DFT results

crystal; space group; case; method; remark; result
Ru2Ni; I4/mmm; -; DFT-LDA; -; "density of states within about 0.2 eV of the Fermi level 1.216 states/eV per atom; mean Fermi velocity 3.735 10⁵ m/s"
PdB; Cmcm; -; r2SCAN-L; doubtful: it relaxed to a cell whose proportions differ from the given one's by over 8%; "density of states within about 0.2 eV of the Fermi level 0.355 states/eV per atom; mean Fermi velocity 6.399 10⁵ m/s"
Sr3InO; Pm-3m, cubic; -; vdW-DF3-opt2; -; density of states within about 0.2 eV of the Fermi level 0.978 states/eV per atom
FeIr7; Fm-3m; at 15 GPa; DFT (PBEsol); not the ground state; "density of states within about 0.2 eV of the Fermi level 1.071 states/eV per atom; spin polarisation near the Fermi level 7.05 %; largest spin moment on one atom 1.135 μB"
La2CuNi2; Immm, orthorhombic; -; vdW-DF-C09; -; density of states within about 0.2 eV of the Fermi level 0.796 states/eV per atom
TaTiNi2Ge4; P4mm, tetragonal; at 10 GPa; r2SCAN meta-GGA; -; "density of states within about 0.2 eV of the Fermi level 0.432 states/eV per atom; spin polarisation near the Fermi level -9.99 %; largest spin moment on one atom 0.467 μB"
NbRhCu4; F-43m, cubic; at 9 GPa; DFT-LDA; -; density of states within about 0.2 eV of the Fermi level 0.303 states/eV per atom
Zr3ScAg4; I4mm, tetragonal; -; DFT (PBEsol); -; density of states within about 0.2 eV of the Fermi level 0.624 states/eV per atom
NbSiAs; P4/nmm, tetragonal; ε_biax = -3% in the (110) plane; HSE06 hybrid DFT; -; "density of states within about 0.2 eV of the Fermi level 0.163 states/eV per atom; energy relative to the unstrained cell 42.40 meV/atom; mean in-plane stress, positive in tension -15.17 GPa"
TaPd2; Immm, orthorhombic; -; LAK; -; "density of states within about 0.2 eV of the Fermi level 0.547 states/eV per atom; mean Fermi velocity 5.400 10⁵ m/s"
TaHfInC; P-3m1; on the lattice of TaNbInC; DFT-LDA; -; density of states within about 0.2 eV of the Fermi level 0.270 states/eV per atom
ScHfTi2C4; P2/m, monoclinic; -; MS0; -; density of states within about 0.2 eV of the Fermi level 0.275 states/eV per atom
Ti3Ir; Immm, orthorhombic; -; r2SCAN meta-GGA; -; "density of states within about 0.2 eV of the Fermi level 0.990 states/eV per atom; mean Fermi velocity 2.888 10⁵ m/s"
Au2CrO2; P-3m1, trigonal; -; r2SCAN+rVV10; doubtful; density of states within about 0.2 eV of the Fermi level 0.363 states/eV per atom
Ru2PtNi; P4mm, tetragonal; -; DFT (PBEsol); -; "density of states within about 0.2 eV of the Fermi level 1.194 states/eV per atom; mean Fermi velocity 3.820 10⁵ m/s; shear modulus (Hill average) 155.9 GPa; Young's modulus (Hill average) 397.2 GPa; elastic constant C11 564.1 GPa; elastic constant C12 122.0 GPa"
LaNi2SbC; Cmcm, orthorhombic; -; vdW-DF2; -; density of states within about 0.2 eV of the Fermi level 0.882 states/eV per atom
MgNbCu4; F-43m, cubic; -; WC; -; density of states within about 0.2 eV of the Fermi level 0.821 states/eV per atom
HfMnRu2; P4/mmm, tetragonal; cell parameters taken from NbMnRu2; r2SCAN-L; -; "density of states within about 0.2 eV of the Fermi level 0.498 states/eV per atom; mean Fermi velocity 4.388 10⁵ m/s; spin polarisation near the Fermi level 56.53 %; largest spin moment on one atom 3.374 μB"
ScCu4Au; F-43m, cubic; -; r2SCAN meta-GGA; -; density of states within about 0.2 eV of the Fermi level 0.573 states/eV per atom
LaRh3Al2; P6/mmm, hexagonal; cell parameters taken from LaAg3Al2; HSE06 hybrid DFT; doubtful; density of states within about 0.2 eV of the Fermi level 0.514 states/eV per atom
ScRhNi2; P4/mmm, tetragonal; -; DFT-LDA; -; "density of states within about 0.2 eV of the Fermi level 1.260 states/eV per atom; mean Fermi velocity 2.449 10⁵ m/s; largest spin moment on one atom 0.000 μB"
IrPtGe; P-62m; -; PBEsol+SOC; -; density of states within about 0.2 eV of the Fermi level 0.772 states/eV per atom
SrPt3Tl2; P6/mmm; -; r2SCAN meta-GGA; -; density of states within about 0.2 eV of the Fermi level 0.269 states/eV per atom
VNiC; P-62m, hexagonal; cell parameters taken from TiNiC; LDA (VWN); -; "density of states within about 0.2 eV of the Fermi level 0.975 states/eV per atom; largest spin moment on one atom 0.000 μB"
Ge7C; Amm2, orthorhombic; -; DFT-LDA; -; density of states within about 0.2 eV of the Fermi level 0.096 states/eV per atom
BaSr2Cd; I4/mmm, tetragonal; cell parameters taken from BaSr2Zn; DFT (PBEsol); -; density of states within about 0.2 eV of the Fermi level 0.904 states/eV per atom
Ru3Zn2Si; Cmmm; on the lattice of Ru3Al2Si; HSE06 hybrid DFT; -; density of states within about 0.2 eV of the Fermi level 0.691 states/eV per atom
Zr2Ag3; P4/nmm, tetragonal; ε_biax = +2% in the (100) plane; r2SCAN meta-GGA; -; "density of states within about 0.2 eV of the Fermi level 0.563 states/eV per atom; mean in-plane stress, positive in tension 1.552 GPa"
BaLaCoS4; I4mm, tetragonal; -; DFT (PBEsol); -; "density of states within about 0.2 eV of the Fermi level 0.427 states/eV per atom; shear modulus (Hill average) 28.16 GPa; Young's modulus (Hill average) 73.97 GPa; elastic constant C11 116.0 GPa; elastic constant C12 54.58 GPa; elastic constant C13 43.28 GPa"
V5Pd; Cmmm; -0.75% uniaxial strain along [001]; WC; -; density of states within about 0.2 eV of the Fermi level 0.908 states/eV per atom
BaPdNiSi; R3m; on the lattice of BaPdNiGa; r2SCAN meta-GGA; -; "density of states within about 0.2 eV of the Fermi level 0.639 states/eV per atom; mean Fermi velocity 4.806 10⁵ m/s; Drude plasma energy (mean over directions) 5.184 eV; Drude plasma energy (in the basal plane) 6.281 eV; resistivity times mean free path, ρλ (mean over directions) 12.18 10⁻¹⁶ Ω m²; resistivity times mean free path, ρλ (in the basal plane) 8.336 10⁻¹⁶ Ω m²"
MgSc2Pd3; P4/mmm, tetragonal; at 5 GPa; HSE06 hybrid DFT; doubtful; density of states within about 0.2 eV of the Fermi level 0.432 states/eV per atom